Compound  Space group  Case  Functional  Remark  Result
gaseous SiF(NHMe)  -  name: fluoro(methylamido)silicon  binary-encounter-Bethe (BEB) theory on G0W0 levels//ωB97X-D3(BJ)  not checked against measurements  electron-impact ionization rate coefficient (Maxwellian electrons, kT = 2 eV) 2.7e-16 m³/s; electron-impact ionization rate coefficient (Maxwellian electrons, kT = 3 eV) 2.1e-15 m³/s; electron-impact ionization rate coefficient (Maxwellian electrons, kT = 5 eV) 1.3e-14 m³/s; electron-impact ionization rate coefficient (Maxwellian electrons, kT = 10 eV) 6.5e-14 m³/s
intermediate in the aqueous cleavage of the Si-O bond of Si(OH)3-OH by F⁻  -  6 further explicit waters, etchant at 1 mol/L, associative path; at this point: adduct  ωB97M-V/SMD//B3LYP-D4  -  Si-O Wiberg bond order (bond to the leaving group) 0.58; intrinsic atomic orbital charge on the central Si 1.91 e; intrinsic atomic orbital charge on the leaving O -0.92 e; Si-F Wiberg bond order (new bond) 0.47
monoclinic ZrO2  P21/c  Hf on Zr's site next to Mg on Zr's site, charge -1, spin 1/2, about C1 symmetry, nucleus: Hf with 7 O at 2.05 to 2.23 Å, part of the defect, 2.23 Å from the atom with the most spin  r2SCAN on HSE06 geometries  this charge is never the stable one; the isotropic part lacks core polarization  isotropic ¹⁷⁷Hf hyperfine coupling a -16.8 MHz; axial ¹⁷⁷Hf hyperfine coupling b (A∥ = a + 2b) -0.69 MHz
TiN(111) slab capped by a complete layer of NH in place of the next N plane  -  F atom (in ClF, which has no bond to the surface; bonded to Cl) of reacted ClF3 (split into ClF2 (on Ti) and F (on Ti)), areal coverage of 1.08 per square nanometer  r2SCAN on r2SCAN+rVV10 geometries  an idealized termination; other products may be lower; a charge-transfer final state, so the main line may lie higher  Bader charge of F (with the core hole, counting its charge) 0.02 e; adsorbate's gain of Bader electrons with the core hole (which overstates the charge transfer) 0.93